HISS run on oxygen vacancy (V_O) close to the interface between amorphous HfO₂ and amorphous SiO₂, at a depth of 0.8 Å in amorphous SiO₂ from interface 1 (remark: one site in one model; a metastable level in HSE06; a nearby site is lower; a lower state of another sort isn't counted; includes a wider rearrangement of the stack; an unsure charge correction; the same calculation in HSE06 missed its lab check) finished: thermodynamic charge-state transition energy (-1/-2) measured from the valence band top of amorphous HfO₂ = 4.89 eV
r²SCAN run on oxygen vacancy (V_O) close to the interface between amorphous HfO₂ and amorphous Al₂O₃, layer: amorphous Al₂O₃, distance from interface 1: 0.1 Å, bonded atoms: 1 Al + 2 Hf (remark: one site in one model; the glass itself may hold the carrier; the defect moves or rebonds away from this site; a lower structure may be missing; the same calculation in HSE06 missed its lab check) finished: thermodynamic charge-state transition energy (+2/-1) measured from the valence band top of amorphous HfO₂ = 4.09 eV